First-principles data

MgCa2S3 in Immm, no. 71
functional: PBEsol
v_t (polycrystal): 3.998 km/s
Θ_D (elastic): 479.9 K

TiOs2Ge in Fm-3m, no. 225
functional: LDA
remark: without LO-TO splitting
highest Γ-point phonon frequency: 255 cm^-1

Ta4CSb2P in P-3m1, no. 164
functional: PBEsol
remark: without LO-TO splitting
highest Γ-point phonon frequency: 594 cm^-1

NbMoSi4 in C2/m, no. 12, at 6 GPa
functional: r2SCAN
remark: without LO-TO splitting
highest Γ-point phonon frequency: 411 cm^-1

ordered Cd0.4Zn0.6S0.4Te0.6 in R3m, no. 160
functional: PET-MAD-S 1.6 (machine-learned potential)
arithmetic mean of the Voigt and Reuss shear moduli: 19.88 GPa
polycrystalline Young's modulus (Hill): 52.59 GPa
single-crystal elastic constant C11: 78.49 GPa
single-crystal elastic constant C12: 34.10 GPa
single-crystal elastic constant C13: 32.19 GPa
single-crystal elastic constant C33: 92.54 GPa

Sn2HfO4 in P42/mbc, no. 135
functional: PBEsol
V/N: 17.0 A^3/atom

BeMg3SeS3 in Cm
functional: PBEsol
arithmetic mean of the Voigt and Reuss shear moduli: 21.35 GPa
polycrystalline Young's modulus (Hill): 57.28 GPa
highest zone-center phonon frequency of the computed cell: 487.7 cm^-1
Poisson's ratio (Hill): 0.341
longitudinal sound speed in the polycrystalline material: 5.921 km/s
v_t (polycrystal): 2.906 km/s

MgMo2Se4 in Fd-3m, no. 227
functional: PBEsol
remark: not the ground state
E_form: -0.34 eV atom⁻¹

SrCa2Te3 in P-3m1, no. 164
functional: PBEsol
single-crystal elastic constant C13: 27.37 GPa
single-crystal elastic constant C33: 61.91 GPa
single-crystal elastic constant C44: 31.75 GPa
Poisson's ratio (Hill): 0.244
longitudinal sound speed in the polycrystalline material: 3.904 km/s
v_t (polycrystal): 2.271 km/s

Rb2Na2ThO4 in C2/m, no. 12
functional: PBEsol
V/N: 19.3 A^3/atom

MoIr2Al in P4/mmm, no. 123
functional: PBEsol
incompressibility: 290 GPa

RaP2O6 in P-31m, no. 162
functional: r2SCAN+D3(BJ)
static dielectric constant: 9.8

InGa2Al3N6 in P3m1, no. 156
functional: PBEsol
min. optical phonon freq. at Γ (imag. as negative): 65.55 cm^-1
mean high-frequency relative permittivity: 5.561
directionally averaged long-wavelength refractive index: 2.358

CoCu5 in P2/m, no. 10
functional: EAM (force field)
highest zone-center phonon frequency of the computed cell: 287.0 cm^-1

RbLiZnSe2 in I-4m2
functional: HSE06
calculated direct gap E_g,dir: 2.938 eV

MoB3 in R-3m, no. 166
functional: PET-OMat-S (machine-learned potential)
min. optical phonon freq. at Γ (imag. as negative): 242.3 cm^-1

Nb2VWAl2 in C2/m
functional: HSE12s+SOC
density of states N(E) averaged over approximately E_F ± 0.4 eV: 0.526 states/eV per atom

Mg2LaAs2 in P-3m1, no. 164
functional: LDA
density of states N(E) averaged over approximately E_F ± 0.2 eV: 0.365 states/eV per atom

8H-ZnS in P63mc, no. 186, +1.6% biaxial strain in the (11-20) plane, other dimensions held
functional: PBEsol
min. optical phonon freq. at Γ (imag. as negative): 33.38 cm^-1
mean high-frequency relative permittivity: 6.097
directionally averaged long-wavelength refractive index: 2.469
lab value: unstrained ZnS (phase not stated): electronic permittivity = 5; unstrained ZnS (zincblende, F-43m): refractive index = 2.3

Lu2S in P4/nmm, no. 129
functional: MACE-MPA-0 (machine-learned potential)
min. optical phonon freq. at Γ (imag. as negative): 53.54 cm^-1

ordered GaSb0.25P0.75 in P-43m, no. 215
functional: PBEsol
E_form: -0.27 eV atom⁻¹

Ti5MoSb2 in P-4m2, no. 115
functional: PBEsol
E_form: -0.42 eV atom⁻¹

ordered Sn0.5Ge0.25Si0.25 in Pmm2, no. 25, at 2 GPa
functional: mBEEF
density of states N(E) averaged over approximately E_F ± 0.2 eV: 0.024 states/eV per atom

Al2O3 in C2/m
functional: r2SCAN
first-shell ⟨d⟩ at the Al site: 1.997 angstrom